SOGGA gives La$_6$ZnIn$_5$ (Cmmm) (remark: doubtful: it includes the strain energy of another functional's geometry) an E$_f$ of -0.47 eV per atom.
LDA predicts that YCo$_2$Ir$_3$ (Cmmm) (remark: doubtful: it includes the strain energy of another functional's geometry) has an E$_f$ of -0.22 eV per atom.
r2SCAN+rVV10+SOC gives Pb5SnS3Se3 (P3m1) (remark: doubtful: it includes the strain energy of another functional's geometry) an E$_f$ of -0.56 eV per atom.
LDA predicts that CuIrS2 (C2/m) (remark: doubtful: it includes the strain energy of another functional's geometry) has an E$_f$ of -0.31 eV per atom.
PET-MAD-S 1.6 (machine-learned potential) predicts that Pt$_2$Pd$_9$Cu (P4/mmm) has an E$_f$ of -0.05 eV per atom.
HSE06 predicts that Ba$_4$Au$_3$ (R-3m) (remark: doubtful: it includes the strain energy of another functional's geometry) has an E$_f$ of -0.58 eV per atom.
PET-OMAD-S (machine-learned potential) predicts that wurtzite-derived Zn$_2$SbN$_3$ (Cmc2$_1$) has an E$_f$ of 0.06 eV per atom.
PET-OMAD-S (machine-learned potential) predicts that Pb3Sn3S2Se4 (P-3m1) has an E$_f$ of -0.49 eV per atom.
PBEsol predicts that La$_6$IrCo (R-3) has an E$_f$ of -0.19 eV per atom.
r2SCAN+rVV10 gives ScPd$_6$Ge$_2$ (P-62m) an E$_f$ of -0.58 eV per atom.
MACE-MPA-0 (machine-learned potential) gives FeCo$_2$SiGe (Pmma) an E$_f$ of -0.27 eV per atom.
PBEsol gives La$_2$AlSi (Pmc2$_1$) an E$_f$ of -0.58 eV per atom.
PET-OMat-S (machine-learned potential) predicts that NiAgZn4 (C2/m) has an E$_f$ of -0.10 eV per atom.
rVV10 gives Nb3Te2Se4 (P1) an E$_f$ of -0.64 eV per atom.
PBEsol gives ScInS$_2$ (R-3m) an E$_f$ of -1.34 eV per atom.
r2SCAN predicts that RbHS (Cmcm) has an E$_f$ of -0.92 eV per atom. Measurements on RbHS (R-3m) find a formation enthalpy of -62.4 kcal/mol (298 K).
PBEsol gives CdZn4S2Se3 (Imm2) an E$_f$ of -0.69 eV per atom.
PET-OMat-S (machine-learned potential) gives Mn$_2$FePtNi$_6$Pd$_2$ (P1) an E$_f$ of -0.13 eV per atom.
optB86b-vdW gives CdSn$_4$Te$_5$ (I4/m) (remark: doubtful: it includes the strain energy of another functional's geometry) an E$_f$ of -0.30 eV per atom.
MACE-MPA-0 (machine-learned potential) predicts that MgIrGe (P4/nmm) has an E$_f$ of -0.47 eV per atom.
r2SCAN+D3(BJ) predicts that Ba$_4$GaGe$_7$ (P-6m2) (remark: doubtful: it includes the strain energy of another functional's geometry) has an E$_f$ of -0.56 eV per atom.
r2SCAN+SOC gives α-ZrSi (Pnma) an E$_f$ of -0.99 eV per atom. Experiment gives it a formation enthalpy of -37 kcal/mol (FeB type, 298 K).
HSE06 predicts that PdZn8 (I4/mmm) (remark: doubtful: it includes the strain energy of another functional's geometry) has an E$_f$ of -0.16 eV per atom.
r2SCAN gives CoMnVS$_4$ (Cm) (remark: doubtful) an E$_f$ of -0.88 eV per atom.
BEEF-vdW gives Ca$_2$FeO$_3$Br (P4/nmm) (remark: not the ground state; doubtful: it includes the strain energy of another functional's geometry) an E$_f$ of -2.26 eV per atom.
mBEEF predicts that NbPtGe (Pnma) (remark: doubtful: it includes the strain energy of another functional's geometry) has an E$_f$ of -0.66 eV per atom.
LDA predicts that Ba$_5$Nb$_4$O$_{15}$ (P-3m1) (remark: doubtful: it includes the strain energy of another functional's geometry) has an E$_f$ of -3.51 eV per atom.
r2SCAN predicts that a nanosheet of Ca$_2$PbI$_6$ (P-31m) (1 layer) (remark: doubtful: it includes the strain energy of another functional's geometry) has an E$_f$ of -1.64 eV per atom.
PBEsol gives AlB$_6$N$_4$P$_3$ (R3m) an E$_f$ of -0.53 eV per atom.
r2SCAN predicts that LuTlPo2 (R-3m) has an E$_f$ of -0.93 eV per atom.
r2SCAN+SOC predicts that Ca$_2$Pd$_3$Sn$_2$ (R3m) (remark: doubtful: it includes the strain energy of another functional's geometry) has an E$_f$ of -0.72 eV per atom.
AM05 predicts that Nb$_2$Ru (P-3m1) (remark: doubtful: it includes the strain energy of another functional's geometry) has an E$_f$ of -0.22 eV per atom.